Simulation summary

Cs2PdC2 (No. 164) by DFT (PBE) → calculated smallest direct gap 1.719 eV
CoCuSi2 (No. 26), (010) surface plane, 5.7 Å slab by DFT (PBEsol) → E_surf 1.86 J m-2
half-Heusler HfNiSn (F-43m), In substituting for Sn, 1 in 8 by DFT (PBE) → ΔE_sub 1.12 eV
Pd2PtCo3O6 (No. 12), (100) surface plane, 9.8 Å slab by DFT (PBEsol) → E_surf 1.81 J m-2
Ge4P2BrCl, C substituting for P (site 1 of 2) in a sheet, 25% C by DFT (PBEsol) (remark: doubtful) → vacuum work function 5.22 eV
ScGa2AlO6 (No. 146), neutral gallium-site vacancy (VGa) (site 1 of 2), 40-site supercell by DFT (PBE) → average outward displacement of the defect's nearest neighbors 0.187 Å, greatest distance moved by any host atom 0.266 Å
K6MnO4 (P63mc), neutral O vacancy (8-fold site), 44-atom cell by DFT (PBEsol) → calculated highest occupied to lowest unoccupied eigenvalue gap 0.000 eV
ZrZn2Ga (No. 123), neutral zinc on the zirconium site (ZnZr), 32-atom cell, chemical potentials of the pure elements by DFT (PBEsol) (remark: doubtful) → formation enthalpy 3.14 eV